Crystal; Case; Functional; Remark; Result
SiH(CH₃)₃ adsorbed on I-precovered Mo(110) with 5.3 I atoms per nm²; slab cell with a surface area of 1.12 nm²; optB88-vdW//rev-vdW-DF2; the same calculation in rev-vdW-DF2 missed its lab check on clean surfaces; adsorption energy (negative if bound) -0.44 eV
amorphous oxide of In and Zn in the atomic ratio 2:1; "H atom (of a hydroxyl; nearest O at 0.990 and 1.83 Å; its O has In at 2.16 Å (which has 6 O), In at 2.17 Å (5 O), In at 2.33 Å (5 O)) at interstitial H (charge +1; as a hydroxyl; nearest metals In at 2.6 Å, In at 2.6 Å, In at 2.7 Å, Zn at 2.8 Å and Zn at 2.9 Å)"; DFT-r2SCAN; "such values missed their lab check, which had only other elements; a learned potential made the glass"; "quadrupole coupling C_Q of ²H 0.222 MHz; field-gradient asymmetry η 0.03"
amorphous Ga2O3; "O atom (bonded to 3 Ga; 2.25 Å from the defect) at an O vacancy (charge +2; the missing O was bonded to 3 Ga; nearest metals Ga at 1.9 Å, Ga at 2.2 Å, Ga at 2.9 Å, Ga at 3.0 Å and Ga at 3.2 Å)"; DFT-r2SCAN; "such values missed their lab check; a learned potential made the glass; includes a lasting rearrangement of the glass"; "quadrupole coupling C_Q of ¹⁷O 5.80 MHz; field-gradient asymmetry η 0.36"
bare Ru(0001); ordered monolayer of the thiol C6HF5S (R-SH → RS* + ½ H2, R = pentafluorophenyl), 3.97 molecules per nm², 2 per cell; BEEF-vdW on rev-vdW-DF2 geometries; "this kind of calculation missed its lab check; such changes were mostly too negative"; change in work function on coating 0.10 eV